Calculations on MgZrTeO$_6$ (P312, No. 149) (+1% biaxial strain in the (11-20) plane) with HSE06 yield a min. optical phonon freq. at Γ (imag. as negative) of 64.90 cm-1.

With PBEsol, we obtain for FeCoSi$_2$ (P4/mmm, No. 123) a min. optical phonon freq. at Γ (imag. as negative) of 180.1 cm-1.

Calculations on MgZnHg2S4 (I-42m) (on the lattice of MgCdHg2S4) with HISS yield a min. optical phonon freq. at Γ (imag. as negative) of 38.34 cm-1.

With GFN1-xTB (tight binding), we obtain for hexagonal close-packed titanium (+1% uniaxial strain along [11-20]) a min. optical phonon freq. at Γ (imag. as negative) of 151.8 cm-1.

With PBEsol, we obtain for Rb$_2$HfBr$_4$I$_2$ (C2/m, No. 12) (+2.4% uniaxial strain along [010]) a min. optical phonon freq. at Γ (imag. as negative) of 15.99 cm-1, a mean high-frequency relative permittivity of 3.708 and an isotropically averaged refractive index n(λ → ∞) of 1.926.

With r2SCAN, we obtain for AgIr$_7$ (P4/mmm, No. 123) a min. optical phonon freq. at Γ (imag. as negative) of 50.92 cm-1.

With PBEsol, we obtain for ordered Si$_{0.5}$Ge$_{0.5}$ (P6$_3$mc, No. 186) a min. optical phonon freq. at Γ (imag. as negative) of 60.87 cm-1, an isotropic average of the lattice thermal conductivity tensor at 300 K of 85.98 W/(m K), a phonon thermal conductivity perpendicular to the c-axis at 300 K of 90.38 W/(m K), a κ$_{ph}$ ∥ c at 300 K of 77.19 W/(m K) and an isotopically pure lattice thermal conductivity κ$_{pure}$ at 300 K, averaged over x, y and z of 112.2 W/(m K).

Calculations on Y$_2$SnC (R-3m, No. 166) with PET-OMat-S (machine-learned potential) yield a min. optical phonon freq. at Γ (imag. as negative) of 66.12 cm-1.

Calculations on dirubidium chromium tetrachloride (I4/mmm, No. 139) with HSE06 yield a min. optical phonon freq. at Γ (imag. as negative) of 48.57 cm-1.

With PBEsol, we obtain for ordered Ga$_{0.875}$Al$_{0.125}$P (R3m, No. 160) a min. optical phonon freq. at Γ (imag. as negative) of 39.81 cm-1, an isotropic average of the lattice thermal conductivity tensor at 300 K of 56.47 W/(m K), a phonon thermal conductivity perpendicular to the c-axis at 300 K of 63.42 W/(m K), a κ$_{ph}$ ∥ c at 300 K of 42.59 W/(m K) and an isotopically pure lattice thermal conductivity κ$_{pure}$ at 300 K, averaged over x, y and z of 59.82 W/(m K).

With r2SCAN, we obtain for Eu$_2$Cu$_2$SiGe (P-6m2, No. 187) a min. optical phonon freq. at Γ (imag. as negative) of 74.33 cm-1.

Calculations on silver sesquioxide (Fdd2, No. 43) (+1.5% uniaxial strain along [001]) with SevenNet-l3i5+D3(BJ) (machine-learned potential) yield a min. optical phonon freq. at Γ (imag. as negative) of 92.52 cm-1.

Calculations on Ga$_7$NP$_3$Sb$_3$ (R3m, No. 160) with PET-OMat-S (machine-learned potential) yield a min. optical phonon freq. at Γ (imag. as negative) of 28.03 cm-1.

With optB88-vdW, we obtain for PtTe (R3m, No. 160) a min. optical phonon freq. at Γ (imag. as negative) of 73.10 cm-1.

Calculations on La$_2$CuBiS$_5$ (Ima2, No. 46) with r2SCAN yield a min. optical phonon freq. at Γ (imag. as negative) of -30.40 cm-1.

Calculations on Cd3AsClI2 (Pm, No. 6) with HSE12s yield a min. optical phonon freq. at Γ (imag. as negative) of 24.99 cm-1.

With r2SCAN, we obtain for nickel tungsten oxide (P2/c, No. 13) (remark: not the ground state) a min. optical phonon freq. at Γ (imag. as negative) of 96.31 cm-1.

With r2SCAN, we obtain for Al$_6$P$_2$As$_3$Sb (P-4m2, No. 115) a min. optical phonon freq. at Γ (imag. as negative) of 61.48 cm-1.

With HSE06, we obtain for In$_2$Ga$_4$PAs$_5$ (Pmm2, No. 25) (-2.4% uniaxial strain along [001]) a min. optical phonon freq. at Γ (imag. as negative) of 53.27 cm-1.

Calculations on S (Cmcm) with rVV10 (remark: doubtful: it relaxed to a cell whose proportions differ from the given one's by over 8%) yield a min. optical phonon freq. at Γ (imag. as negative) of 64.03 cm-1.

Calculations on PbCdBr2I2 (C2/m) with r²SCAN+D3(BJ) yield a min. optical phonon freq. at Γ (imag. as negative) of 33.13 cm-1.

With r2SCAN, we obtain for PdAuIn$_2$ (P-3m1, No. 164) (+3% biaxial strain in the (0001) plane, other dimensions held) a min. optical phonon freq. at Γ (imag. as negative) of 71.56 cm-1.

With SevenNet-l3i5 (machine-learned potential), we obtain for In$_5$AlP$_4$Sb$_2$ (P3m1, No. 156) (+0.75% uniaxial strain along [1-100]) a min. optical phonon freq. at Γ (imag. as negative) of 21.41 cm-1.

With BEEF-vdW, we obtain for GaAl$_2$BAs$_4$ (Pmm2, No. 25) a min. optical phonon freq. at Γ (imag. as negative) of 72.54 cm-1.